With hybrid DFT (HSE06), we obtain for a neutral H interstitial in Hf5ZrC6 (P-3m1) (36-atom cell, from the pure elements) (remark: doubtful: it includes the strain energy of another functional's geometry) a defect formation enthalpy ΔH_f of 0.55 eV.